When Sr$_2$CdO$_3$ (No. 44) ((001)-plane biaxial strain: +2.4%) is calculated with r²SCAN, the theoretical band gap E$_g$ is 1.86 eV.